C$_{3}$H$_{9}$ISn (space group P2$_{1}$/m); PET-OMAD-S+D3(BJ) (machine-learned potential) (remark: without LO-TO splitting); highest Γ-point phonon frequency 3072 cm^-1
ordered MgSe$_{0.125}$Te$_{0.875}$ (space group Pmm2); PET-OMat-S+D3(BJ) (machine-learned potential) (remark: without LO-TO splitting); highest Γ-point phonon frequency 295 cm^-1